## diffusion of the interstitial B along the Σ5 (210)[001] symmetric tilt grain boundary in L12 Al3Sc
RPBE results
remark: not checked against measurements
segregation energy from the same defect in bulk Al3Sc (negative if bound): -0.71 eV

## diffusion of the pair of substitutional Cu and a vacancy on Al sites along the coincidence interface of Al3Sc(111) with Ti-terminated TiN(111), surface cell ratio 1:4, misorientation 0°, ε1 = -3.4% and ε2 = -3.4% in TiN
PBEsol results
remark: the same calculation in r2SCAN missed its lab check; an idealized interface
segregation energy from the same defect in bulk Al3Sc (negative if bound): 0.48 eV

## diffusion of the Sc self-interstitial along the coincidence interface of Al3Sc(111) with N-terminated wurtzite AlN(000-1), surface cell ratio 4:13, misorientation 13.9°, ε1 = 3.2% and ε2 = 3.2% in AlN
RPBE results
remark: the same calculation in r2SCAN missed its lab check; an idealized interface; the defect's lowest form includes an antisite, and might come apart
segregation energy from the same defect in bulk Al3Sc (negative if bound): -3.69 eV